Ir(111) (clean surface), ordered monolayer of the phosphonic acid C12H11O3P (R-PO(OH)2 → RPO3H* + ½ H2, R = biphenyl-4-yl), 2-molecule cell, 3.93 molecules/nm² / optB88-vdW on rev-vdW-DF2 geometries (remark: not checked against measurements; noisy by about 0.05 eV) / bare-substrate work function: 5.78 eV
bare Pt(111), ordered monolayer of the alkyne C8H6 (R-C≡CH → RCC* + ½ H2, R = phenyl), 5 molecules per nm², 2 per cell / rev-vdW-DF2 (remark: not checked against measurements) / bare-substrate work function: 5.97 eV